ZrTaW$_2$C$_4$ in No. 11, (100) facet, 11.9 Å thick film
functional: BEEF-vdW
work function: 5.0 eV

Mg$_3$Zr$_4$ in No. 176, neutral vacant zirconium site (next to 3 Mg and 9 Zr), supercell size: 28 atoms, chemical potential limit: Zr-rich
functional: optB88-vdW
remark: doubtful: it includes the strain energy of another functional's geometry
formation energy E$_f$: 2.3 eV

Hf$_4$GeC$_2$Bi in No. 187, (11$\bar{2}$0) facet, 8.3 Å thick film
functional: HSE06
computed band-gap energy: 0.0 eV

CoCuAl$_2$ in No. 67
functional: EAM (force field)
remark: doubtful: it relaxed to a cell whose proportions differ from the given one's by over 8%
arithmetic mean of the Voigt and Reuss shear moduli: 34.83 GPa
polycrystalline Young's modulus (Hill): 92.90 GPa
Hill-averaged Poisson ratio: 0.334
longitudinal acoustic velocity (polycrystalline average): 5.196 km s⁻¹
speed of sound (shear waves, polycrystal): 2.597 km s⁻¹
elastic Debye temperature θ$_D$: 358.3 K

Mg$_2$CdO$_3$ in No. 9, neutral hydrogen at an interstitial site, supercell of 36 atoms
functional: MS1
computed widest gap in the density of states around E$_F$: 1.931 eV
computed ε(lowest unoccupied) − ε(highest occupied): 0.000 eV

La$_3$Pt$_2$Ge$_4$ in No. 12
functional: PET-MAD-S 1.6 (machine-learned potential)
arithmetic mean of the Voigt and Reuss shear moduli: 37.65 GPa
polycrystalline Young's modulus (Hill): 97.25 GPa
Hill-averaged Poisson ratio: 0.292
longitudinal acoustic velocity (polycrystalline average): 3.813 km s⁻¹
speed of sound (shear waves, polycrystal): 2.068 km s⁻¹
elastic Debye temperature θ$_D$: 241.6 K

Ni$_4$AgCu$_4$Sn$_3$ in No. 8
functional: HSE06
DOS near E$_F$ (about ±0.4 eV): 0.323 states/eV per atom

FePtCu$_2$ in No. 99, (110) facet, 7.6 Å thick film
functional: PBEsol
magnetic moment per atom: 0.8 μB/atom

MgCd4Se5 in Cm, (010) surface, 4.3 Å film
functional: r2SCAN+D4
E$_{vac}$ − E$_{CBM}$: 3.6 eV

Sc2LiAgSe4 in Ima2
functional: HSE06
average volume per atom: 21 Å³/atom

KTlAu$_2$Te$_2$ in No. 164, neutral vacant thallium site, supercell of 24 atoms
functional: r²SCAN
average outward displacement of the defect's nearest neighbors: -0.011 Å
largest displacement of a host atom: 0.052 Å

SnTeS$_4$ in No. 12
functional: MACE-MPA-0+D3(BJ) (machine-learned potential)
average volume per atom: 23 Å³/atom

CaMg$_6$Y$_2$ in No. 191, (11$\bar{2}$0) facet, 13.5 Å thick film
functional: PBEsol
γ$_{surf}$: 0.9 J/m^2

Cs$_2$AuH$_5$ in No. 107, (100) facet, 15.5 Å thick film
functional: HSEsol
E$_{vac}$ − E$_{CBM}$: 1.4 eV

K$_2$NaMnCl$_6$ in No. 87, neutral interstitial potassium, supercell of 30 atoms
functional: r²SCAN
largest displacement of a host atom: 1.391 Å

ordered In$_{0.2}$Al$_{0.8}$Sb in No. 119, (100) facet, 6.6 Å thick film
functional: r²SCAN
γ$_{surf}$: 0.6 J/m^2

SrBi$_2$O$_4$ in No. 12, cadmium substituting for bismuth (site 1 of 2), 1/8 substitution
functional: HSE06
remark: doubtful
computed widest gap in the density of states around E$_F$: 1.711 eV

TeS in No. 5
functional: AFQMC
cohesive energy per atom: 2.647 eV per atom

Na2SiTeO6 in R3, neutral Te vacancy, 40-atom cell
functional: TM
computed ε(lowest unoccupied) − ε(highest occupied): 0.352 eV

YScPt2 in Fm-3m, (110) surface, 9.5 Å film
functional: PBEsol
DOS near E$_F$ (about ±0.2 eV): 0.598 states/eV per atom

Co$_2$Pd$_2$Ni in No. 107, (110) facet, 5.5 Å thick film
functional: PBEsol
computed band-gap energy: 0.0 eV

Mg$_2$RhAl$_3$ in No. 194, (10$\bar{1}$0) facet, 9.1 Å thick film
functional: r²SCAN
computed band-gap energy: 0.0 eV

SrCuSF in No. 129, (100) facet, 9.7 Å thick film
functional: PBEsol
E$_{vac}$ − E$_{CBM}$: 2.1 eV

ScZrZn2 in Cmcm, (010) surface, 9.3 Å film
functional: LDA
remark: doubtful: it includes the strain energy of another functional's geometry
γ$_{surf}$: 1.7 J/m^2